Calculated properties

With HSE06+D3(BJ), we obtain for a silicon dopant on a gallium site (Si_Ga) (next to 1 Au and 4 Te) in AuGaTe2 in P1 (site fraction 1/8) a calculated energy gap between occupied and unoccupied states of 0.000 eV. Calculations on a chlorine dopant on a boron site (Cl_B) in YPt6B2 in P-31m (site fraction 1/6) with r2SCAN yield a mean density of states in a window of roughly ±0.4 eV centred on EF of 0.311 states/eV per atom.